r²SCAN gives CsMnP in P4/nmm a ρ of 4.39 g cm⁻³, a formation energy with respect to competing phases of -102 meV/atom and a cohesive energy per atom of 3.10 eV per atom.
r2SCAN+U gives SrCa3FeO5 in P2/m a ρ of 4.15 g cm⁻³ and a formation energy with respect to competing phases of 95 meV/atom.
r2SCAN+U gives BeMnAlO4 in Pnma a ρ of 4.20 g cm⁻³.
r2SCAN+rVV10 predicts that Li2C12IBr in P1 has a ρ of 2.79 g cm⁻³, a cohesive energy per atom of 6.53 eV per atom and a density of states at the Fermi level of 0.004 per eV per atom.